1. Hf6Te7Se5 [Pm]: r²SCAN+D3(BJ) volume 28.9 Å³ per atom
2. Hf3ZrSe12 [Cm]: HSE06+D3 energy of mixing from HfSe3 and ZrSe3 in the P21/m structure 0.447 meV/atom
3. Ga7P4AsSb2 [Cm], neutral As-on-Sb antisite (site 2 of 2), 28-atom cell, from the pure elements: DFT (r2SCAN) defect formation energy -0.63 eV
4. FeCo3Pt [#11], (010)-oriented surface, slab thickness = 3.6 Å: PBEsol+SOC calculated band gap 0.00 eV
5. SrHg3 [#194], (0001)-oriented surface, slab thickness = 5.1 Å: DFT (r2SCAN) surface energy 0.51 J/m²
6. Nb3Au2 [#139], (110)-oriented surface, slab thickness = 9.5 Å: HISS density of states within about 0.2 eV of the Fermi level 0.517 states/eV per atom
7. Rh8In [#139], (110)-oriented surface, slab thickness = 11.5 Å: r²SCAN+rVV10 work function 5.05 eV
8. Nb5V [C2/m], (110) surface, 9.2 Å film: DFT (PBEsol) density of states within about 0.2 eV of the Fermi level 1.403 states/eV per atom
9. YScGa [P4/nmm], neutral Ga-on-Sc antisite, 24-atom cell: r²SCAN+SOC density of states within about 0.4 eV of the Fermi level 1.038 states/eV per atom
10. PtPd3In4 [#146], Cu_Pd, 1 of 12 replaced: r²SCAN+rVV10 (remark: doubtful: it includes the strain energy of another functional's geometry) substitution energy 1.16 eV
11. Al2AsSb [#166], Bi_Sb, 1 of 13 replaced: r²SCAN+SOC (remark: doubtful: it includes the strain energy of another functional's geometry) substitution energy 0.35 eV
12. Co7Al11Ge [#1], middle dopant pair: vdW-DF2 (remark: doubtful: it includes the strain energy of another functional's geometry) interaction energy of the pair (negative for attraction) 0.099 eV